{"compound": "Tl₄Br₃Cl", "space_group": "P2/c, monoclinic", "method": "r2SCAN+rVV10", "⟨q_Bader⟩(Tl) [e]": 0.68, "⟨q_Bader⟩(Br) [e]": -0.67, "⟨q_Bader⟩(Cl) [e]": -0.73}
{"compound": "CaAg₃Au", "space_group": "I4mm, tetragonal", "method": "r2SCAN", "⟨q_Bader⟩(Ca) [e]": 1.46, "⟨q_Bader⟩(Ag) [e]": -0.18, "⟨q_Bader⟩(Au) [e]": -0.92}